DFT results

compound & space group & system & method & remark & ballistic conductance per width [G₀/nm] & ballistic conductance per cross-sectional area [×10¹⁵ S/m²] & ratio to the bulk's ballistic conductance per area & ratio to the bulk's conductivity (at the same constant relaxation time) \\
\hline
Al3Ir & P63/mmc & free-standing 0.85 nm thick (11-20) film, 4 atomic layers, 300 K, current along [0001] & r²SCAN & not checked against measurements & 2.93 & 0.265 & 0.797 & 0.599 \\
Pt2Si & I4/mmm & free-standing 0.81 nm thick (112) film, 4 atomic layers, 300 K, current along [11-1] & r²SCAN & not checked against measurements & 8.66 & 0.823 & 1.02 & 0.852 \\